Computed values

[r2SCAN meta-GGA] Ru solute occupying a host-atom site in the Σ5 (210)/[001] symmetric tilt GB of fcc Cu, 30-site bicrystal, 3.6 Å wide at its narrowest, GBs every 12 Å, one Ru atom per 0.14 nm² of GB, strained along the GB normal at 0 K with lateral lattice constants fixed, ε = 0 at the pristine bicrystal length, positive = tensile: σ_n at ε = 0% = -1.6 GPa, σ_n at ε = 3% = 4.5 GPa, σ_n at ε = 6% = 9.4 GPa, σ_n at ε = 9% = 13.2 GPa, σ_n at ε = 12% = 16.0 GPa, σ_n at ε = 15% = 18.2 GPa
[DFT (PBEsol)] the (20-21)[1-210] symmetric tilt grain boundary in hcp Ru, pulled along its normal at 0 K with the lateral lattice held, 44-site bicrystal 2.7 Å across at its narrowest with boundaries 13 Å apart, 450 eV cutoff, strain counted from the clean bicrystal's length, tension positive: σ_n at ε = 13.5% = 39.0 GPa, σ_n at ε = 15% = 38.7 GPa
[RPBE] perfect crystal of fluorite NiSi2, (113) planes pulled apart along their normal at 0 K, in-plane lattice constrained, no shear, smallest repeat cell with slip ruled out, positive for tension: σ_n at ε = 18% = 19.8 GPa, σ_n at ε = 21% = 20.8 GPa, σ_n at ε = 24% = 21.0 GPa, σ_n at ε = 24.75% = 20.8 GPa, σ_n at ε = 25.5% = 20.8 GPa, σ_n at ε = 27% = 20.3 GPa
[DFT (PBEsol)] (0001) twin boundary in WC-type TaN, laterally clamped tension normal to the boundary at 0 K, bicrystal with 16 sites, least width 2.9 Å, boundary spacing 11 Å, 520 eV energy cutoff, clean bicrystal length as gauge length, tension counted positive: σ_n at ε = 0% = 0.9 GPa, σ_n at ε = 3% = 23.1 GPa, σ_n at ε = 6% = 42.0 GPa, σ_n at ε = 9% = 57.8 GPa, σ_n at ε = 12% = 71.0 GPa, σ_n at ε = 15% = 82.0 GPa